DFT results

SevenNet-l3i5+D3(BJ) (machine-learned potential) predicts that YAlO2S (P4mm, #99) has a Hill-averaged shear modulus GH of 67.98 GPa, an aggregate Young's modulus Y (VRH) of 172.0 GPa, an elastic modulus C11 of 245.4 GPa, an elastic modulus C12 of 103.1 GPa, an elastic modulus C13 of 66.55 GPa and an elastic modulus C33 of 167.4 GPa.

AK13 gives Na2SrSbF (P4/mmm, #123) a reciprocal of the direction-averaged inverse hole effective mass of 0.399 m₀.